DFT results

At the optB86b-vdW level, a GaSe multilayer of 3 layers with stacking sequence AbbA, BccB, CbbC (stacking notation starts at the bottom, capitals mark anions) (remark: not checked against measurements; sensitive to the choice of valence shells) shows a binding energy per interface between layers of 18.63 meV/Å^2.

At the HSE06 level, an O vacancy near the interface of HfO₂/SiO₂ on the Si(001) substrate (0.4 Å deep in a-SiO₂ beyond interface no. 3 (second interface of SiO₂ with HfO₂), 2 Hf and 1 Si around the site) (remark: one site in one model; shallow levels aren't counted) shows a stable defect charge state q from VBM to CBM of Si of 0.00 e.

At the PBEsol level, Ir grain-boundary diffusion in the (10-11)[1-210] symmetric tilt GB of HCP Ru (remark: the same calculation in r2SCAN missed its lab check) shows a segregation energy from the Ru lattice interior, most stable bulk site as reference (negative = stable segregation) of -0.01 eV.

According to HSE06, a defect pair of a substitutional B impurity at the Al site and a substitutional Ga impurity at the Al site (B_Al–Ga_Al) in 2H-aluminum nitride (charge +1, spin 1/2, about C1 symmetry, nucleus: Al with 4 N at 1.87 to 1.90 Å, 1.9 Å from the atom with the most spin) (remark: the isotropic part lacks core polarization) has an isotropic component of the aluminum-27 hyperfine interaction of -24.5 MHz and a ²⁷Al dipolar hyperfine coupling b (A_∥ = a_iso + 2b) of 1.39 MHz.

At the HSE06 level, O_i point defect near the interface of a-HfO₂ on a-InGaZn₄O₇ (0.1 Å from interface 2 in a-HfO₂, bonded to 1 O for q = +2 and to 2 Hf + 1 In for q = -2) (remark: one site in one model; the defect moves or rebonds away from this site; its depth differs with its charge; this method missed its lab check) shows an A_iso(17O) of the atom with the highest spin population, q = -1 of -64.0 MHz.

At the HSE06 (relaxed in HSE06) + transition-state theory with r²SCAN prefactors level, H_i in a-InGaZnO₄ (quench rate 3 K/ps) (168-atom supercell, sample 6) (remark: a learned potential made the glass; the activation energy is too high, to judge by measurements) shows a common logarithm of the defect's diffusion coefficient in cm² s⁻¹, charge state +1, 100 °C of -19.3, a common logarithm of the defect's diffusion coefficient in cm² s⁻¹, charge state +1, 200 °C of -15.6, a common logarithm of the defect's diffusion coefficient in cm² s⁻¹, charge state +1, 300 °C of -13.1 and a common logarithm of the defect's diffusion coefficient in cm² s⁻¹, charge state +1, 400 °C of -11.4.

At the optB86b-vdW on r²SCAN geometries level, a substitutional Fe impurity at the C site (Fe_C) in tungsten carbide (space group #187) (remark: not checked against measurements) shows a dissolution energy of Fe with bulk Fe and diamond as reference states of 6.30 eV.

According to r²SCAN, an O vacancy with added 2 H near the interface of amorphous Al2O3 on amorphous SiO2 (0.5 Å into the amorphous SiO2 from interface 1) (remark: one site in one model; a metastable level in HSE06; the passivant doesn't stay bonded at the defect; a nearby site is lower; a lower state of another sort isn't counted; includes a wider rearrangement of the stack; the same calculation in HSE06 missed its lab check) has a trap energy E_T − E_V for the +2/+1 transition, with respect to the a-Al₂O₃ valence band of 3.70 eV.

At the r²SCAN+rVV10 level, HCl-covered Si(110):H (one H atop each top-layer Si atom, 3.2 adsorbed HCl per nm²) (in-plane supercell area: 1.25 nm2) (remark: a rebuilt layer, which a real surface needn't reach) shows an initial mean Bader charge of surface Si later bonded to 1 added H of 0.16 e and a mean QTAIM (Bader) atomic charge of surface Si in the modified surface, 1 added H attached of 0.84 e.

At the HSE06//r²SCAN+rVV10 level, the removal of one surface atom as SiCl3(g) on clean Si₀.₅Ge₀.₅(100)-p(2×2) with asymmetric dimers after uptake of 9.8 Cl/nm² (in-plane supercell area: 1.23 nm2) (remark: not checked against measurements; a rebuilt layer, which a real surface needn't reach; an upper bound; one random arrangement of the alloy) shows a removal energy at the easiest site found, with any ligands taken from the surface of 1.63 eV.

At the HSE06 level, a defect pair of a substitutional Ge impurity at the Zr site and a substitutional Ge impurity at the Zr site (Ge_Zr–Ge_Zr) in monoclinic zirconia (defect charge -1, electron spin 1/2, point symmetry ~C1) (remark: this charge is never the stable one) shows a net unpaired spin on all germanium atoms combined of 0.49 electrons, a net unpaired spin on all oxygen atoms combined of 0.47 electrons and a net unpaired spin on all zirconium atoms combined of 0.04 electrons.

According to rev-vdW-DF2, the reaction Ir(EtCp)(chd)* → Ir(EtCp)* + chd* on Ir(111) precovered with 5.6 NH per nm² (1.61 nm² cell, chd: 1,3-cyclohexadiene) (remark: the surface itself rearranges; counts from the reactant's rearranged layer; the top may be too high, as its layer is in a higher form than the reactant's; the search may have missed a lower arrangement of the layer; DFT didn't follow the whole path) has a breaking Ir-C bond distance at the TS of 2.71 Å, a ν‡ (magnitude of the imaginary frequency, fixed slab) of 103 1/cm, a Q_ads^TS (Bader, net) of 0.23 e and a ZPE difference between transition state and initial state of -0.06 eV.

At the r²SCAN+rVV10 level, tetragonal (P42/nmc) Hf0.5Zr0.5O2 with Sc on 3.12% of the cation sites and H on 1.56% of the anion sites (stress-free, one quasi-random Zr16Hf15ScO63H cell) (remark: this method missed its lab check) shows an energy referenced to the polar Pca21 structure of 51.1 meV per formula unit.

At the r²SCAN level, an O atom (bonded to 3 Ga; 3.39 Å from the defect) at an O vacancy (charge 0; the missing O was bonded to 4 Ga; nearest metals Ga at 2.0 Å, Ga at 2.1 Å, Ga at 2.3 Å, Ga at 2.3 Å and Ga at 3.1 Å) in amorphous Ga2O3 (remark: not checked against measurements; a learned potential made the glass; with the core hole its sign may differ) shows an initial-state O 1s core-level binding energy shift relative to the O average in the defect-free film of -0.53 eV and an initial-state O 1s core-level binding energy shift relative to the same atom in the defect-free structure of -0.27 eV.

At the HSE06 level, a substitutional Gd impurity at the Pb site (Gd_Pb) in lead zirconate (space group #55) (on the 4h site with 8 O neighbours at a mean 2.73 Å, elemental reservoirs) (remark: the guest's 4f shell is frozen; not checked against measurements) shows a formation energy (E_F = E_g/2) of -5.82 eV, a q minimizing the formation energy E_f(q) at E_F = E_g/2 above the VBM of 1 e, a defect formation energy at the valence band maximum (q = +1) of -7.78 eV and a defect formation energy at the valence band maximum (q = -1) of -0.48 eV.

At the HSE06 ΔSCF on r²SCAN+rVV10 geometries level, an O atom (bonded to C, and to Si of the surface; one of 2 alike) of intact adsorbed CO2 on clean β-Si₃N₄(0001) surface (coverage 0.67 × 10¹⁴ cm⁻²) (remark: its lab check passed, but had no case like this; the surface is metastable, as it has a lower form) shows an O 1s BE (vs. E_vac of the adsorbate-free surface, one-point calibration to experiment) of 539.07 eV.

At the r²SCAN level, PtAl2 (space group Fm-3m) (fluorite-type structure, under a constant hydrostatic pressure of 4 GPa, in tension along [111], other stresses relaxed, stress and strain counted from the hydrostatic state) (remark: past the first instability in r2SCAN) shows a Cauchy stress at 30% tensile strain of 21.5 GPa, a Cauchy stress at 32.5% tensile strain of 21.9 GPa, a Cauchy stress at 33.8% tensile strain of 22.1 GPa, a Cauchy stress at 35% tensile strain of 22.0 GPa, a Cauchy stress at 36.2% tensile strain of 21.2 GPa and a Cauchy stress at 37.5% tensile strain of 20.0 GPa.

According to transition-state theory on RPBE//r²SCAN+rVV10, the reaction O-H* + GeCl4 → O-GeCl3* + HCl (first ligand exchange) on hydroxylated HfO₂(-111) of the monoclinic phase, with 2.3 terminal and 2.3 bridging OH groups per nm² (computational cell spanning 1.31 nm^2) (remark: r2SCAN+rVV10 missed its lab check on barriers; other bonds change too; the saddle may be that of another motion) has a lg k, k in s⁻¹, for barrier crossing from an intermediate at 100 °C of 1.3, a lg k, k in s⁻¹, for barrier crossing from an intermediate at 200 °C of 3.9, a lg k, k in s⁻¹, for barrier crossing from an intermediate at 300 °C of 5.6 and a lg k, k in s⁻¹, for barrier crossing from an intermediate at 400 °C of 6.8.

At the r²SCAN level, an In atom (neighbours O at 2.07, 2.09, 2.11, 2.20 and 2.23 Å; nearest metal In at 3.21 Å; 5.32 Å from the defect) at an O vacancy holding one H (charge 0; as H on metal; the missing O was bonded to 2 In and 2 Zn; nearest metals Zn at 2.0 Å, In at 2.1 Å, In at 2.1 Å, Zn at 3.2 Å and Zn at 3.5 Å) in amorphous In-Ga-Zn oxide (In:Ga:Zn = 5:1:3) (remark: not checked against measurements; a learned potential made the glass; it may ionize in a larger cell; this method's Ga and In couplings were 30 to 70% too small in two measured radicals; the isotropic part lacks core polarization; this form is never the stable one in HSE06) shows an isotropic ¹¹⁵In HFCC of 91.0 MHz, a ¹¹⁵In HFCC (smallest-magnitude principal component) of 88.4 MHz, a ¹¹⁵In HFCC (intermediate-magnitude principal component) of 88.9 MHz and a ¹¹⁵In hyperfine interaction along the principal axis of strongest coupling of 95.7 MHz.

According to PBEsol on HSE06 geometries, Fe on Ga's site next to interstitial N in wurtzite GaN (space group P63mc) (charge +1, spin 5/2, about C1 symmetry, nucleus: Ga with 4 N at 1.89 to 1.91 Å, 3.63 Å from the atom with the most spin) (remark: a state with opposed spins is lower; not HSE06's ground state; the isotropic part lacks core polarization) has an isotropic hyperfine parameter a(⁶⁹Ga) of -6.74 MHz and an axial hyperfine coupling constant b of ⁶⁹Ga (with A∥ = a + 2b) of -0.46 MHz.

According to r²SCAN, an In atom (bonded to 4 O; to 5 O without the defect; 2.56 Å from the defect) at an O vacancy holding one H (charge -1; as H on metal; the missing O was bonded to 4 In; nearest metals In at 1.7 Å, In at 1.9 Å, In at 2.6 Å, In at 2.6 Å and In at 4.0 Å) in a-In–Ga–Zn–O with cation ratio In:Ga:Zn = 10:1:1 (remark: not checked against measurements; a learned potential made the glass; it may ionize in a larger cell; metals trap two of the electrons, and in HSE06 such forms are almost never as stable as charge +1; without the cell's charged background, about 0.2 eV higher per unit of positive charge; with the core hole its sign may differ) has an initial-state In 1s core-level binding energy shift relative to the In average in the defect-free film of 0.41 eV and an initial-state In 1s core-level binding energy shift relative to the same atom in the defect-free structure of -0.03 eV.

At the r²SCAN level, Ni replacing Cu at the Σ5 (310) symmetric tilt boundary about [001] in the θ phase CuAl₂ (Cu-site substitution in the boundary plane, coverage one solute per 0.91 nm²) (remark: not checked against measurements) shows a segregation energy relative to a substitutional site in bulk CuAl₂ (negative = favorable segregation) of -0.01 eV.

At the r²SCAN level, a Ga atom (with a share of the trapped electrons; neighbours O at 1.87, 1.88 and 1.97 Å; nearest metal In at 2.67 Å; 1.79 Å from the defect) at an O vacancy holding one H (charge -1; as H on metal; the missing O was bonded to 1 In and 2 Ga; nearest metals In at 1.8 Å, Ga at 1.8 Å, Ga at 2.4 Å, Zn at 2.8 Å and In at 2.9 Å) in a-In–Ga–Zn–O with cation ratio In:Ga:Zn = 2:3:1 (remark: a learned potential made the glass; metals trap two of the electrons, and in HSE06 such forms are almost never as stable as charge +1) shows a change in atomic-sphere s occupancy Δn_s (same atom, with the defect minus without) of 0.08.

At the r²SCAN on HSE06 geometries level, a defect pair of a substitutional Mg impurity at the Al site and a H interstitial defect (Mg_Al–Hᵢ) in theta-alumina (charge +1, spin 1/2, on the Al site with 6 O at a mean 1.93 Å, about C1 symmetry, nucleus: O with 2 Al at 1.83 to 1.98 Å and 1 Mg at 2.11 Å, with the most spin) (remark: HSE06, which gave the structure, may spread the hole too far) shows a C_Q(¹⁷O) of -9.54 MHz and a Voronoi atomic spin population ρ of 0.601 electrons.